Computed values

Q: What does DFT (LDA) give for monoclinic Ba2BiSbO2Te3 in #8 (remark: doubtful: it includes the strain energy of another functional's geometry)?
A: The formation energy referenced to the C2/m phases of Ba2Bi2O2Te3 and Ba2Sb2O2Te3 is -0.310 meV atom⁻¹.